[r2SCAN+D3(BJ)] Ta2Mo2S7Se [P3m1]: min. optical phonon freq. at Γ (imag. as negative) = 16.07 1/cm
[r2SCAN] GeSiSn3 [R3m, no. 160]: min. optical phonon freq. at Γ (imag. as negative) = 31.29 1/cm
[r2SCAN] Ge3Hf3N8 [R-3m, no. 166], -1.5% biaxial strain in the (11-20) plane: min. optical phonon freq. at Γ (imag. as negative) = 91.08 1/cm, mean electronic dielectric constant ε∞ = 7.596, static refractive index n(0) averaged over directions = 2.756
[PET-OMat-S (machine-learned potential)] Fe2NaS4Tl [C2, no. 5]: min. optical phonon freq. at Γ (imag. as negative) = 19.39 1/cm
[r2SCAN] ilmenite NiTiO3 [R-3], +4.5% uniaxial strain along [1-100] (remark: not the ground state): min. optical phonon freq. at Γ (imag. as negative) = 185.3 1/cm
[rVV10] SSe3TiZr [P3m1, no. 156], on the lattice of TiMoSSe3: min. optical phonon freq. at Γ (imag. as negative) = 19.92 1/cm
[r2SCAN] GaLiMoOs [F-43m, no. 216]: min. optical phonon freq. at Γ (imag. as negative) = 178.7 1/cm
[HSE06] PdSb3Zr2 [P-4m2, no. 115], -1.5% biaxial strain in the (001) plane: min. optical phonon freq. at Γ (imag. as negative) = 66.98 1/cm
[PBEsol] Ni4SnY [Cmmm, no. 65], on the lattice of YNi4Ge: min. optical phonon freq. at Γ (imag. as negative) = 75.96 1/cm
[PBEsol] O4TaW [P-42_1m, no. 113]: min. optical phonon freq. at Γ (imag. as negative) = 108.9 1/cm, phonon resistivity ρph perpendicular to c at T = 300 K = 64.90 micro-ohm cm, ρph(300 K) along c = 155.1 micro-ohm cm, λep = 0.946, mean free path of electrons at 300 K = 3.092 nm
[HSE06] EuAgSn3 [I4mm]: min. optical phonon freq. at Γ (imag. as negative) = 39.35 1/cm
[r2SCAN] AlCu2GaSe4 [I-4, no. 82], +5.4% shear strain between [110] and [001]: min. optical phonon freq. at Γ (imag. as negative) = 64.94 1/cm
[HSE06] Al4NPSb2 [P-4m2, no. 115]: min. optical phonon freq. at Γ (imag. as negative) = 59.93 1/cm
[PBEsol] Zn2GaPN4 [I-4], +3% biaxial strain in the (001) plane, other dimensions held: min. optical phonon freq. at Γ (imag. as negative) = 161.3 1/cm
[SevenNet-l3i5 (machine-learned potential)] La2O6PbSr [R-3, no. 148]: min. optical phonon freq. at Γ (imag. as negative) = 101.0 1/cm
[CHGNet 0.3.0 (machine-learned potential)] Cu2In [C2/c, no. 15], +2.4% biaxial strain in the (010) plane, other dimensions held: min. optical phonon freq. at Γ (imag. as negative) = -33.55 1/cm